Simulation summary

Formula; Space group; Functional; ħω_p [eV]; rms electron group velocity at EF [×10⁵ m/s]; Interconnect figure of merit ρλ [×10⁻¹⁶ Ω m²]; Lowest plasma frequency ωp [eV]; ωp,max [eV]; Resistivity–mean free path product along the best axis [×10⁻¹⁶ Ω m²]
ScAuGa; P-62m; r2SCAN; 3.20; 5.72; 28.6; 0.76; 5.44; 10.1
Y2Pd3Cu2; C2/m; r2SCAN; 3.85; 4.93; 17.5; 3.24; 4.36; 14.0
RhCoAc2O6; P21/c; r2SCAN+U; 0.37; 0.78; 315; 0.33; 0.41; 262
In3Zr5; Fmmm; r2SCAN; 1.95; 2.01; 28.8; 1.65; 2.36; 21.9
Y4PtS2; Cmcm; r2SCAN; 2.48; 3.52; 30.1; 1.50; 3.48; 16.3
Zn2AgPt; Pmmm; r2SCAN; 7.68; 11.1; 9.53; 6.85; 8.42; 8.36
Mn2Au8Al; C2/m; r2SCAN; 4.42; 6.85; 18.2; 3.55; 5.26; 13.3
AlCu2Ba; P63/mmc; r2SCAN; 4.92; 6.62; 15.0; 2.15; 5.84; 11.2